O-vacancy–H complex near the SiO2/Si0.75Ge0.25(001) interface (Si0.75Ge0.25 strained to Si), 1.8 Å into the amorphous SiO2 from interface 1 by DFT-r2SCAN (remark: one site in one model; its depth differs with its charge; the same calculation in HSE06 missed its lab check) => transition level above valence band of Si0.75Ge0.25 (+1/0) 0.18 eV, transition level above valence band of Si0.75Ge0.25 (0/-1) 0.54 eV
S on Si's site near the interface of pseudomorphic Si0.75Ge0.25 on Si(001), 3.4 Å into the Si from interface 1 by HISS (remark: one site in one model; the same calculation in HSE06 missed its lab check) => transition level above valence band of Si0.75Ge0.25 (+2/+1) 0.37 eV, transition level above valence band of Si0.75Ge0.25 (+1/0) 1.02 eV